Computed values

Q: What does PBE+D3(BJ) give for a sheet of Bi2Te3?
A: The wavenumber of the lowest-lying optical phonon at the Brillouin zone centre (negative if imaginary) is 39.23 cm^-1.

Task: estimate the LDA result for a sheet of InI.
Answer: wavenumber of the lowest-lying optical phonon at the Brillouin zone centre (negative if imaginary) 27.62 cm^-1

Task: estimate the PBE result for wurtzite ZnS (P63mc) (+2.4% biaxial strain in the (0001) plane).
Answer: wavenumber of the lowest-lying optical phonon at the Brillouin zone centre (negative if imaginary) 69.89 cm^-1 and average high-frequency dielectric constant 5.878
Experiment gives unstrained ZnS (phase not stated) an electronic permittivity of 5.07 (square of refractive index, labelled sodium D line).

Task: estimate the MACE-MPA-0 (machine-learned potential) result for the lanthanum yttrium scandium oxide La2YSc3O9 (P4/mmm, No. 123).
Answer: wavenumber of the lowest-lying optical phonon at the Brillouin zone centre (negative if imaginary) -195.5 cm^-1

Q: What does SevenNet-l3i5 (machine-learned potential) give for Ga3P2As (P3m1, No. 156)?
A: The wavenumber of the lowest-lying optical phonon at the Brillouin zone centre (negative if imaginary) is 63.60 cm^-1.

Task: estimate the PBE result for magnesium sulfide (MgS) (P6_3mc, No. 186).
Answer: wavenumber of the lowest-lying optical phonon at the Brillouin zone centre (negative if imaginary) 45.24 cm^-1, average high-frequency dielectric constant 4.021, n_avg (long-wavelength limit, mean over directions) 2.005 and birefringence (n_e − n_o) 0.007
As measured, MgS (Fm-3m) has a refractive index of 2.268 (at 589 nm, 298 K). As measured, MgS (rock-salt, Fm-3m) has an electronic permittivity of 5.11.

Q: What does LAK give for w-BN (P63mc)?
A: The wavenumber of the lowest-lying optical phonon at the Brillouin zone centre (negative if imaginary) is 492.7 cm^-1.

Task: estimate the MACE-MPA-0 (machine-learned potential) result for La4Si3O12 (R-3, No. 148).
Answer: wavenumber of the lowest-lying optical phonon at the Brillouin zone centre (negative if imaginary) -131.0 cm^-1